DFT results

formula & space group & case & theory & remark & result \\
\hline
TaMnSi & P-62m, hexagonal & - & r²SCAN & - & E$_f$ -0.56 eV atom⁻¹ \\
tetragonal YMn2GeSi & I4mm & - & r²SCAN & - & E$_f$ -0.60 eV atom⁻¹ \\
Gd$_3$Pt(110) slab & Pnma, orthorhombic & - & r²SCAN & - & work function 3.29 eV \\
FeGa(101) slab & P4/mmm, tetragonal & - & r²SCAN & on (101), nearest to Fe & energy barrier for dissociating gaseous H$_2$ on the surface (r²SCAN) 0.08 eV \\
ordered Mg$_{0.25}$Zn$_{0.75}$O(010) slab & Pmn2$_1$, orthorhombic & - & the study of adsorption in HSE06 (starting from r2SCAN's structures) & at this coverage & H adsorption energy (HSE06) 0.32 eV \\
Sr$_4$ZrN$_4$ & P-1, triclinic & - & the study of doping limits (r2SCAN, against HSE06's band edges) & - & VBM-referenced Fermi energy at the hole-doping limit 0.72 eV \\
RbGd$_2$CuTe$_4$(130) slab & Cmcm, orthorhombic & - & r2SCAN+rVV10 & - & ionization energy 4.51 eV \\
BaLaAuS3 & Cmcm & - & r2SCAN+rVV10 & - & mass density 6.16 g/cm^3; energy relative to the most stable decomposition products 27 meV atom⁻¹; cohesive energy E$_c$ 5.14 eV atom⁻¹ \\
ScHf(20-23) slab & P-6m2, hexagonal & - & r²SCAN & - & surface energy γ 1.64 J/m^2 \\
SrHfGeO$_5$ & C2/c, monoclinic & Br dopant on an O site & the study of a defect in HSE06 (with r2SCAN's lattice and size correction) & - & donor ionisation energy E$_C$ − E$_D$ calculated with HSE06 1.33 eV; HSE06 defect acceptor level above the VBM 4.18 eV; deepest defect transition level measured from the nearer of the VBM and CBM (HSE06) 1.33 eV \\
Ba3InN & Pm-3m & (210) surface & r²SCAN & - & work function 2.30 eV \\
Ag$_8$Hf$_4$(AsO$_4$)(PO$_4$)$_7$ & P1, triclinic & start: r²SCAN & GW (G0W0@r2SCAN) & - & calculated electronic band gap 4.34 eV \\